With RPBE, we obtain for Bi2AlIn (I-42d) a ΔE_N (RPBE) of 0.83 eV.
With r2SCAN+rVV10, we obtain for a neutral vacant Te site in GaY3Te2 (C2/m) (Te-rich growth conditions) an E_form of 4.18 eV.
Calculations on BeCdSe2 (Pna21) with r2SCAN yield a crystallographic density Dx of 5.22 g/cm3, a ΔE vs. competing phases of 25 meV per atom and an atomization energy per atom of 3.31 eV per atom.
With r2SCAN with independent particles and HSE06's gap, at 589 nm, we obtain for CuYBaS3 (Cmcm) (gap: HSE06, wavelength: 589, thickness: 500) a sub-direct-gap refractive index n(589 nm) of 2.54 and an optical birefringence at λ = 589 nm (provided ħω is below the direct bandgap) of 0.084.
With r2SCAN, we obtain for Cr3V3C (Fd-3m) a crystallographic density Dx of 6.65 g/cm3, a ΔE vs. competing phases of 154 meV per atom, an atomization energy per atom of 4.68 eV per atom and a DOS(EF) of 0.24 per eV per atom.
With LDA, we obtain for NiBaGe (Pnma) a formation energy per atom of -0.55 eV per atom.
With r2SCAN+U, at the ground state's structure, we obtain for Sr3B2S6 (C2/c) an estimated energy of the trivalent cerium 5d state below the bottom of the conduction band of 0.82 eV.
With r2SCAN, we obtain for In5Cd7 (C2/m) a mean atomic volume of 24.6 Å3/atom.